Simulation summary

Compound  Case  Method  Remark  Result
second transition state of water-phase Si-N scission in the silicon nitride model SiF3-NHSiH3 by F⁻  2 further explicit waters, etchant at 1 mol/L, associative path; at this point: Si-O forms  B3LYP-D4/C-PCM  -  Si–N distance to the leaving group 1.757 Å; imaginary frequency (absolute value) 88 cm⁻¹; internuclear distance of the nascent Si–O bond 2.387 Å; bond angle between the attacking and departing groups 84 deg
TS-4 in the aqueous H3PO4 etching of silicon nitride, modelled as Si-N bond cleavage in the SiF3-NHSi(OH)3 cluster  3 further explicit waters, etchant at 1 mol/L, associative path; at this point: H transfer  B3LYP-D4/C-PCM  -  Si–N distance to the leaving group 1.986 Å; imaginary frequency (absolute value) 526 cm⁻¹
TS1 of aqueous Si–N scission by OH⁻ with N(CH3)4⁺ in the SiN cluster model Si(NHSiH3)F2–NHSiH3  3 further explicit waters, etchant at 1 mol/L, its parts already together, associative path; at this point: Si-O forms and H transfer  B3LYP-D4/C-PCM  the vibrations don't confirm a saddle  Si–N distance to the leaving group 1.685 Å; imaginary frequency (absolute value) 25 cm⁻¹; internuclear distance of the nascent Si–O bond 3.089 Å; bond angle between the attacking and departing groups 81 deg
INT2 for aqueous NH3-assisted Si–N hydrolysis of the Si3N4 model cluster Si(NHSiH3)2(NH2)-NHSiH3  3 further explicit waters, etchant at 1 mol/L, associative path; at this point: adduct  B3LYP-D4/C-PCM  -  Si–N distance to the leaving group 1.765 Å; new Si–O bond length 1.749 Å; angle of the new bond relative to the bond to the leaving group 94 deg